DFT results

lutetium titanium oxide (LuTiO3) [Pnma]
functional: DFT (r2SCAN)
ρ: 8.03 g/cm³
decomposition energy ΔE_d (compound minus competing phases): 24 meV per atom
E_coh: 6.97 eV/atom

potassium cadmium telluride (K2Cd3Te4) [C2/c]
functional: r2SCAN+rVV10
ρ: 4.86 g/cm³
decomposition energy ΔE_d (compound minus competing phases): 15 meV per atom
E_coh: 2.55 eV/atom
experimental value: K2Cd3Te4 (orthorhombic): density 4.93 g/cm³ (193 K, calculated from X-ray cell)

Li5Ti2TaSi3O15 [Cmme]
functional: DFT (r2SCAN)
ρ: 3.87 g/cm³
decomposition energy ΔE_d (compound minus competing phases): 25 meV per atom
E_coh: 6.08 eV/atom

RaPd2Sn [Pmmn]
functional: DFT (r2SCAN)
ρ: 8.55 g/cm³
decomposition energy ΔE_d (compound minus competing phases): -52 meV per atom
E_coh: 3.93 eV/atom
DOS at E_F: 0.55 per eV per atom

Hf2Rh2In intermetallic [P4/mbm]
functional: DFT (r2SCAN)
ρ: 12.27 g/cm³
decomposition energy ΔE_d (compound minus competing phases): 27 meV per atom
E_coh: 5.98 eV/atom
DOS at E_F: 0.55 per eV per atom

NiCuGa3 intermetallic [P3m1]
functional: DFT (r2SCAN)
ρ: 7.79 g/cm³
decomposition energy ΔE_d (compound minus competing phases): 3 meV per atom
E_coh: 3.67 eV/atom
DOS at E_F: 0.19 per eV per atom

scandium platinum silicide (Sc5Pt9Si7) [P-6]
functional: DFT (r2SCAN)
ρ: 10.80 g/cm³
decomposition energy ΔE_d (compound minus competing phases): -24 meV per atom
E_coh: 6.12 eV/atom
DOS at E_F: 0.16 per eV per atom

yttrium silver aluminum oxide (YAg7Al6O14) [R-3]
functional: DFT (r2SCAN)
ρ: 6.25 g/cm³
decomposition energy ΔE_d (compound minus competing phases): 56 meV per atom
E_coh: 5.22 eV/atom

bismuth copper telluride (BiCu3Te4) [P-43m]
functional: DFT (r2SCAN)
ρ: 6.59 g/cm³
decomposition energy ΔE_d (compound minus competing phases): 59 meV per atom
E_coh: 2.97 eV/atom
DOS at E_F: 0.52 per eV per atom

titanium copper phosphide (Ti2Cu2P3) [R-3m]
functional: DFT (r2SCAN)
ρ: 5.12 g/cm³
decomposition energy ΔE_d (compound minus competing phases): 42 meV per atom
E_coh: 4.67 eV/atom
DOS at E_F: 0.42 per eV per atom

Pb(CO3)2 [R-3]
functional: DFT (r2SCAN)
ρ: 4.79 g/cm³
decomposition energy ΔE_d (compound minus competing phases): 101 meV per atom
E_coh: 5.06 eV/atom

zirconium zinc aluminum antimonide (Zr15Zn2AlSb2) [R-3m]
functional: r2SCAN+rVV10
ρ: 6.99 g/cm³
decomposition energy ΔE_d (compound minus competing phases): 65 meV per atom
E_coh: 5.44 eV/atom
DOS at E_F: 0.66 per eV per atom

BaPtSb [P63/mmc]
functional: DFT (r2SCAN)
ρ: 8.43 g/cm³
decomposition energy ΔE_d (compound minus competing phases): -65 meV per atom
E_coh: 4.51 eV/atom
DOS at E_F: 0.60 per eV per atom

Cs6Ag3Ta2SbTe12 [C2/c]
functional: r2SCAN+rVV10
ρ: 5.41 g/cm³
decomposition energy ΔE_d (compound minus competing phases): 16 meV per atom
E_coh: 3.38 eV/atom

Ga3F8 [Cc]
functional: DFT (r2SCAN)
ρ: 4.44 g/cm³
decomposition energy ΔE_d (compound minus competing phases): 16 meV per atom
E_coh: 4.17 eV/atom

NaBiS2 (sodium bismuth sulfide) [R-3m]
functional: DFT (r2SCAN)
ρ: 5.13 g/cm³
decomposition energy ΔE_d (compound minus competing phases): -98 meV per atom